crystal & space group & functional & wavelength of the dip in reflectivity [nm] & minimum reflectance of the dip [%] \\
\hline
PdCu3Ga8 & Pm-3m & DFT-r2SCAN & 610 & 61 \\
CoZn7 & Fm-3m & DFT-r2SCAN & 440 & 62 \\
BaAuBi3 & Pmn21 & r2SCAN+rVV10 & 480 & 49 \\
MgTi3N & Pm-3m & DFT-r2SCAN & 450 & 44 \\
MgZrAu$_2$ & Fm$\bar{3}$m, no. 225 & DFT-r2SCAN & 410 & 34 \\
La2RhPtP2 & P-6m2 & DFT-r2SCAN & 530 & 30 \\
Cu$_2$AuZn & P4/mmm, no. 123 & DFT-r2SCAN & 460 & 50 \\
SmPd2Al3 & P6/mmm & DFT-r2SCAN & 530 & 35 \\
Ca2Mg3Au2In & Cm & DFT-r2SCAN & 650 & 58 \\
PaHg & P$\bar{6}$m2, no. 187 & DFT-r2SCAN & 510 & 56 \\
Nb$_2$V$_5$Mo$_4$ & P$\bar{1}$, no. 2 & DFT-r2SCAN & 410 & 55 \\
ScZrGe & P4/nmm & DFT-r2SCAN & 700 & 45 \\